Computed values

compound; symmetry; method; mean distance from the Sr site to its 9 nearest neighbours [Å]
SrC2 (strontium dicarbide); C2/m, monoclinic; r2SCAN; 2.903